Calculated properties

| Compound | Space group | Case | Method | Remark | Result |
|---|---|---|---|---|---|
| cubic AlNaCs₂F₆ | - | -2% (001) biaxial strain | PET-OMat-S (machine-learned potential) | - | strain energy 1.296 meV per atom; avg. in-plane stress (+ = tension) -0.659 GPa |
| WZ indium monoarsenide | - | -1.5% (0001) biaxial strain | BEEF-vdW | - | strain energy 4.414 meV per atom; avg. in-plane stress (+ = tension) -1.595 GPa |
| ZnCdMg₂O₄ | P4̄m2, tetragonal | -1% [001] uniaxial strain | PBEsol | - | strain energy 0.181 meV per atom; σ (uniaxial, tension positive) -0.402 GPa |
| beta-elemental tin | I4₁/amd, tetragonal | uniaxial strain ∥ [100]: -3.6%, transverse dimensions constant | TM | doubtful | strain energy 12.56 meV per atom |